GFN1-xTB (tight binding) gives Sb substituting for S (next to 3 Mo) in TiMoS4 (space group P-6m2) (1 in 16) a density of states within about 0.4 eV of the Fermi energy of 0.690 states/eV per atom.
LDA predicts that the Al_Hg defect in rhombohedral ordered Cd0.5Hg0.5Te (space group R3m) (1 in 7) has a computed energy gap between occupied and unoccupied states of 0.000 eV.